DFT results

| Crystal | Symmetry | Functional | Volume [Å³ per atom] |
|---|---|---|---|
| RhPdO2 | R-3m | PET-OMAD-S (machine-learned potential) | 11.8 |